Calculations on the tantalum molybdenum sulfide Ta3MoS8 (Cm, No. 8) with r2SCAN+rVV10 yield a largest spin moment within a sphere of 0.32 μB.
With r2SCAN+U, we obtain for Mn4OF6 (P42/nmc, No. 137) a largest spin moment within a sphere of 4.18 μB and a best other order less best altermagnet of -0.9 meV per magnetic atom.
Calculations on the sodium lithium manganese hydride Na2LiMnH6 (Fm-3m, No. 225) with DFT (r2SCAN) yield a largest spin moment within a sphere of 1.56 μB.
With DFT (r2SCAN), we obtain for SrFe2Al10 (Cmcm) a largest spin moment within a sphere of 1.60 μB, a mean spin splitting in the top 1 eV of filled states of 0.044 eV, a mean spin splitting in the bottom 1 eV of empty states of 0.053 eV, a largest spin polarisation of a current of 13 % and a best other order less best altermagnet of 3.8 meV per magnetic atom.